Computed values

We ran harmonic transition-state theory on RPBE//rev-vdW-DF2 on decomposition of adsorbed MoO(C2H5)F3 to adsorbed MoOF3 and adsorbed C2H5 on the Mo(110) surface and found that its log10 kf(200 °C) in s⁻¹ is 7.8, its log10 kf(300 °C) in s⁻¹ is 8.7, its log10 kf(400 °C) in s⁻¹ is 9.4 and its log10 of the reverse rate constant in s⁻¹ at 300 °C, per site at unit coverages is 1.5.

When cyclo[CH(O)CH2CH2CHCHCH2CH2CH]* → cyclo[CCH2CH2CH(O)CHCH2CH2CH]* + H* on Ru(0001) is calculated with harmonic transition-state theory on r2SCAN+rVV10//rev-vdW-DF2 (remark: the same calculation in rev-vdW-DF2 missed its lab check on barriers), the log10 kf(200 °C) in s⁻¹ is 12.6, the log10 kf(300 °C) in s⁻¹ is 12.7, the log10 kf(400 °C) in s⁻¹ is 12.8 and the log10 of the reverse rate constant in s⁻¹ at 300 °C, per site at unit coverages is 7.3.